DFT results

NbRh5Si (P4/mmm) by r²SCAN → principal EFG component Vzz at the Nb site -2.12 ×10²¹ V/m², asymmetry parameter of the electric field gradient at Nb 0.00, abs(CQ) for Nb 16.4 MHz, highest Nb NQR frequency 2.73 MHz, principal EFG component Vzz at the Si site 0.98 ×10²¹ V/m², asymmetry parameter of the electric field gradient at Si 0.00